Simulation summary

Formula & Space group & Method & Result \\
\hline
La2Ba2Se5 & Cmce & r2SCAN+rVV10 & mean Bader basin volume (Ba) 27.7 Å³; mean Bader basin volume (La) 21.6 Å³; mean Bader basin volume (Se) 34.6 Å³ \\
Au2CsAsS4 & I222 & r2SCAN+rVV10 & calculated least direct gap 1.56 eV; calculated band gap with spin-orbit coupling 1.49 eV \\
InPTe4 & P-42c & r2SCAN+rVV10 & mean Bader charge (In) 0.85 e; mean Bader charge (P) -0.26 e; mean Bader charge (Te) -0.15 e \\
Ag5Se2F & Cm & r²SCAN & interband ε2 (3 eV) 8.4; interband ε2 (5 eV) 6.2 \\
TiBi2CaO6 & R3 & r²SCAN & electron mass (in the ab plane) 2.9 m_e; electron mass (along c) 1.8 m_e \\
C17H19NO3 & P2_1 & r2SCAN+rVV10 & calculated band gap 2.37 eV \\
CsLiCe2S4 & Cmcm & r2SCAN+rVV10 & volume 27.0 Å³/atom \\
AgSbTeSe & Cm & r2SCAN+rVV10 & mean Bader basin volume (Ag) 22.0 Å³; mean Bader basin volume (Sb) 25.0 Å³; mean Bader basin volume (Te) 32.7 Å³; mean Bader basin volume (Se) 29.5 Å³ \\